Sc₂CrN₂O₂ in P6̄m2 by LAK → calculated energy gap 0.00 eV
AlInO₃ in R3c, at 15 GPa by HSE06@PBE → calculated energy gap 4.12 eV
SnGeSi₄O₁₂ in C2, +1% biaxial strain in the (001) plane by revPBE+D3 → calculated energy gap 3.70 eV
FePtPdNi in P2/m, +4.5% uniaxial strain along [100] by GGA-PBEsol → calculated energy gap 0.00 eV
TiTaAlC in P3̄m1, -3% biaxial strain in the (0001) plane by rev-vdW-DF2 → calculated energy gap 0.00 eV
ordered ZnS₀.₂Se₀.₆Te₀.₂ in Imm2 by HSE → calculated energy gap 2.19 eV
HfVS₄ in P3̄m1 by PW91 → calculated energy gap 0.00 eV
In₄GaAlP₆ in Cm, +1.5% uniaxial strain along [100] by r²SCAN → calculated energy gap 1.45 eV
SnBiInSe₄, 2D form by HSE03 → calculated energy gap 1.02 eV
Al₆Se₇ in P2₁/m, +2% biaxial strain in the (100) plane by HSE (remark: doubtful: the step to a band edge, which was taken from another method's bands, may not hold here) → calculated energy gap 0.56 eV
Nb₄CN₃ in P3̄m1 by r²SCAN → calculated energy gap 0.00 eV
ordered Sn₀.₂₅Ge₀.₃₇₅Si₀.₃₇₅ in Pm, +2.4% biaxial strain in the (001) plane, other dimensions held by GGA-PBEsol → calculated energy gap 0.00 eV